Simulation summary

SrCaZr2O6 (I-42m)
functional: LDA
remark: doubtful: it includes the strain energy of another functional's geometry
energy of mixing ΔE$_{mix}$ (reference states: SrZrO$_3$ and CaZrO$_3$, both in space group I4/mcm): -1.877 meV per atom